DFT results

magnesium oxide, 1.5 GPa by GGA-PBE => hole mass (harmonic mean over directions) 0.856 m_e
AlSb [F-43m], +1% biaxial strain in the (111) plane by GGA-PBEsol => hole mass (harmonic mean over directions) 0.175 m_e, energy relative to the unstrained cell 2.022 meV/atom, mean in-plane stress, positive in tension 1.120 GPa [measured: unstrained AlSb (F-43m): hole mass 0.4 m_e (mean value)]